Crystal & Space group & Case & Theory & Density of states within about 0.4 eV of the Fermi level [states/eV per atom] \\
\hline
TiNb5Al2C4 & P3m1 & Sn substituting for Nb (site 2 of 5), 1 in 20 & AM05 & 0.348 \\
PtNiCu₂Al₆ intermetallic & P3m1 & aluminum-site indium (site 6 of 6), 1 in 24 & HSE06 & 0.153 \\
SrIr2GaSn & Cmme & Bi substituting for Sn, 1 in 6 & r2SCAN & 0.423 \\
PtPd₄Bi intermetallic & C2/m & bismuth-site tin, 1 in 6 & HSE06 & 0.499 \\